Formula	Method	Band gap of the HSE06 run from which G0W0 starts [eV]
rock-salt MnO	DFT (HSE06)	2.89